DFT results

DFT-PBEsol predicts that LiAlC2N4 (space group C2/m) has an energy of formation of -0.55 eV per atom. Experimentally, Ru4PrP12 (Im-3) has an optical gap of 0.01 eV (skutterudite, approximate, insulating phase below metal-insulator transition near 60 K, optical measurements). DFT-PBE predicts that Ru4PrP12 (space group Im-3) (remark: 4f levels left out) has a theoretical band gap of 0.00 eV.